the gas-phase dissociative electron attachment e⁻ + AlH2(OMe) → AlH2 + OCH3⁻ by B2GP-PLYP-D3(BJ)//ωB97X-D3(BJ) (remark: not checked against measurements) => thermochemical onset at 0 K 3.46 eV
gas-phase dissociative electron attachment e⁻ + AlMe(OH)2 → AlMe(OH) + OH⁻ by CCSD(T)//ωB97X-D3(BJ) (remark: not checked against measurements) => thermochemical onset at 0 K 3.81 eV
gas-phase dissociative electron attachment e⁻ + BF3(NCMe) → BF2(NCMe)⁻ + F, NCMe: acetonitrile by PBE0-D3(BJ)//ωB97X-D3(BJ) (remark: not checked against measurements) => thermochemical onset at 0 K 4.63 eV
the gas-phase dissociative electron attachment e⁻ + SiMe(NCO) → SiMe⁻ + NCO by CCSD(T)//ωB97X-D3(BJ) (remark: not checked against measurements) => thermochemical onset at 0 K 3.98 eV
gas-phase ion-pair formation e⁻ + Co(MeCp)(CO)2 → Co(MeCp)(CO)⁻ + CO⁺ + e⁻ by r2SCAN-D4//ωB97X-D3(BJ) (remark: not checked against measurements; the double hybrid and the other functionals disagree) => thermochemical onset at 0 K 14.82 eV
the gas-phase dissociative ionization e⁻ + RhF2(OH) → RhF2 + OH⁺ + 2 e⁻ by r2SCAN-D4//ωB97X-D3(BJ) (remark: not checked against measurements) => thermochemical onset at 0 K 15.48 eV
gas-phase ion-pair formation e⁻ + GeMe3(OAc) → GeMe3⁺ + OAc⁻ + e⁻ by ωB97M-V//ωB97X-D3(BJ) (remark: not checked against measurements) => thermochemical onset at 0 K 7.51 eV
gas-phase dissociative electron attachment e⁻ + TeH(OSiMe3) → TeH⁻ + OSiMe3 by ωB97M-V//ωB97X-D3(BJ) (remark: not checked against measurements) => thermochemical onset at 0 K 0.61 eV
gas-phase dissociative ionization e⁻ + Ga(iPr)2 → Ga(iPr) + iPr⁺ + 2 e⁻ by CCSD(T)//ωB97X-D3(BJ) (remark: not checked against measurements) => thermochemical onset at 0 K 8.53 eV
the gas-phase dissociative ionization e⁻ + SiF2(NEt2) → SiF(NEt2) + F⁺ + 2 e⁻ by B2GP-PLYP-D3(BJ)//ωB97X-D3(BJ) (remark: not checked against measurements) => thermochemical onset at 0 K 21.86 eV
electron-attachment-induced dissociation of gaseous AgO into O⁻ and a neutral silver atom by r2SCAN-D4//ωB97X-D3(BJ) (remark: not checked against measurements) => thermochemical onset at 0 K 0.70 eV
gas-phase dissociative ionization e⁻ + Si(NMe2)2(OMe) → Si(NMe2)2⁺ + OCH3 + 2 e⁻ by PBE0-D3(BJ)//ωB97X-D3(BJ) (remark: not checked against measurements) => thermochemical onset at 0 K 10.20 eV
reaction GeH2(OH)2(g) + e⁻ → GeH2(OH)(g) + OH⁺(g) + 2e⁻ by r2SCAN-D4//ωB97X-D3(BJ) (remark: not checked against measurements) => thermochemical onset at 0 K 17.26 eV
the gas-phase dissociative ionization e⁻ + AlBr3(CO) → AlBr3 + CO⁺ + 2 e⁻ by CCSD(T)//ωB97X-D3(BJ) (remark: not checked against measurements) => thermochemical onset at 0 K 14.44 eV
gas-phase dissociative ionization e⁻ + Si(CH2Ph)Cl3 → Si(CH2Ph)Cl2⁺ (rearranged) + Cl + 2 e⁻ by r2SCAN-D4//ωB97X-D3(BJ) (remark: not checked against measurements) => thermochemical onset at 0 K 11.45 eV
gas-phase dissociative ionization e⁻ + AsH(vinyl) → AsH + C2H3⁺ + 2 e⁻ by PBE0-D3(BJ)//ωB97X-D3(BJ) (remark: not checked against measurements) => thermochemical onset at 0 K 11.73 eV
gas-phase dissociative attachment (e + SnCl2(CO) → CO + SnCl2⁻) by r2SCAN-D4//ωB97X-D3(BJ) (remark: not checked against measurements) => thermochemical onset at 0 K -1.46 eV
dissociative attachment process e + MoClBr2 → Cl + MoBr2⁻ in the gas phase by B2GP-PLYP-D3(BJ)//ωB97X-D3(BJ) (remark: not checked against measurements) => thermochemical onset at 0 K 1.42 eV
gas-phase dissociative ionization e⁻ + Mo(NtBu)H2 → MoH2⁺ (rearranged) + NtBu + 2 e⁻ by r2SCAN-D4//ωB97X-D3(BJ) (remark: not checked against measurements) => thermochemical onset at 0 K 11.63 eV
gas-phase ion-pair formation e⁻ + IrMeCl2 → IrCl2⁻ + CH3⁺ + e⁻ by r2SCAN-D4//ωB97X-D3(BJ) (remark: not checked against measurements) => thermochemical onset at 0 K 9.63 eV
reaction GaClBr2(g) + e⁻ → GaClBr⁺(g) + Br(g) + 2e⁻ by B2GP-PLYP-D3(BJ)//ωB97X-D3(BJ) (remark: not checked against measurements) => thermochemical onset at 0 K 11.45 eV
the gas-phase dissociative ionization e⁻ + SiBrI2 → SiBrI + I⁺ + 2 e⁻ by PBE0-D3(BJ)//ωB97X-D3(BJ) (remark: not checked against measurements) => thermochemical onset at 0 K 12.08 eV
gas-phase ion-pair formation e⁻ + Hf(SiH3)(OMe)3 → Hf(OMe)3⁺ + SiH3⁻ + e⁻ by ωB97M-V//ωB97X-D3(BJ) (remark: not checked against measurements) => thermochemical onset at 0 K 7.45 eV
gas-phase ion-pair formation e⁻ + NiH(acac) → NiH⁺ + acac⁻ + e⁻, acac: acetylacetonato by r2SCAN-D4//ωB97X-D3(BJ) (remark: not checked against measurements) => thermochemical onset at 0 K 9.68 eV
Cl⁻ + NbO2⁺ ion-pair channel of gas-phase NbO2Cl under electron impact by CCSD(T)//ωB97X-D3(BJ) (remark: not checked against measurements; some of this molecule's thresholds have a large triples correction) => thermochemical onset at 0 K 8.94 eV
gas-phase dissociative electron attachment e⁻ + BCpCl2 → BCl2 + Cp⁻ by CCSD(T)//ωB97X-D3(BJ) (remark: not checked against measurements) => thermochemical onset at 0 K 1.88 eV
the gas-phase dissociative ionization e⁻ + IrMeCl3 → IrCl3⁺ + CH3 + 2 e⁻ by PBE0-D3(BJ)//ωB97X-D3(BJ) (remark: not checked against measurements; a ground state's spin is unsure) => thermochemical onset at 0 K 11.64 eV
gas-phase dissociative electron attachment e⁻ + Te(iPr) → Te + iPr⁻ by B2GP-PLYP-D3(BJ)//ωB97X-D3(BJ) (remark: not checked against measurements; a structure keeps a stray imaginary mode) => thermochemical onset at 0 K 2.39 eV
the gas-phase dissociative ionization e⁻ + GaMe2(tBu) → GaMe2⁺ + tBu + 2 e⁻ by ωB97M-V//ωB97X-D3(BJ) (remark: not checked against measurements) => thermochemical onset at 0 K 8.61 eV
reaction C2F5Br(g) + e⁻ → CF2BrCF2⁺(g) + F(g) + 2e⁻, parent molecule: bromopentafluoroethane by B2GP-PLYP-D3(BJ)//ωB97X-D3(BJ) (remark: this method's mean absolute error is over its lab check's limit) => thermochemical onset at 0 K 13.95 eV
dipolar dissociation (DD) channel e⁻ + SiH2(NH2)2 → [NH2]⁻ + [SiH2(NH2)]⁺ + e⁻ (gas phase) by PBE0-D3(BJ)//ωB97X-D3(BJ) (remark: not checked against measurements) => thermochemical onset at 0 K 10.61 eV
electron-attachment-induced dissociation of gaseous InH into H⁻ and a neutral indium atom by B2GP-PLYP-D3(BJ)//ωB97X-D3(BJ) (remark: not checked against measurements) => thermochemical onset at 0 K 1.86 eV